Calculated properties

PBEsol predicts that In$_\text{Hf}$ in monoclinic hafnia (charge -1) has a distance between In and its 4th closest O neighbour of 2.22 Å, a spring constant along the line from indium to the 4th closest oxygen atom of 3.2 eV/Å², a distance between In and its 5th closest O neighbour of 2.25 Å, a spring constant along the line from indium to the 5th closest oxygen atom of 2.2 eV/Å², a distance between In and its 6th closest O neighbour of 2.26 Å and a spring constant along the line from indium to the 6th closest oxygen atom of 1.6 eV/Å².

PBEsol predicts that In on Ga's site in beta-Ga2O3 [C2/m] (octahedral Ga site, neutral) has a shortest In–O interatomic distance of 2.08 Å, an In–O stretching force constant for the nearest O atom of 8.7 eV/Å², an In–O distance (2nd to 3rd nearest O atoms) of 2.10 Å, a bond-stretching force constant between indium and each of its 2nd to 3rd closest oxygen atoms of 8.2 eV/Å², a distance between In and its 4th closest O neighbour of 2.16 Å and a spring constant along the line from indium to the 4th closest oxygen atom of 5.6 eV/Å².

PBEsol predicts that In$_\text{Sn}$ in cassiterite (tin dioxide) (charge -1) has a d(In–O) for the 2 closest O atoms of 2.12 Å, an In–O bond-stretching force constant (2 nearest O neighbours) of 6.4 eV/Å², an In–O distance (3rd to 6th nearest O atoms) of 2.14 Å and an In–O stretching force constant for the 3rd to 6th nearest O atoms of 5.7 eV/Å².

HSE06 gives In$_\text{Zr}$ in m-zirconium dioxide (charge -1) a distance between In and its 7th closest O neighbour of 2.37 Å and a spring constant along the line from indium to the 7th closest oxygen atom of -0.1 eV/Å².

PBEsol predicts that In$_\text{Al}$ in α-aluminum oxide [R-3c] (neutral) has a d(In–O) for the 3 closest O atoms of 2.01 Å, an In–O bond-stretching force constant (3 nearest O neighbours) of 13.6 eV/Å², an indium–oxygen separation for the 4th to 6th closest neighbouring oxygen atoms of 2.19 Å and a k$_{stretch}$(In–O) for the 4th–6th nearest O of 4.9 eV/Å².

HSE06 predicts that In$_\text{Ge}$ in tetragonal germania (charge -1) has a d(In–O) for the 6 closest O atoms of 2.06 Å and an In–O bond-stretching force constant (6 nearest O neighbours) of 10.4 eV/Å².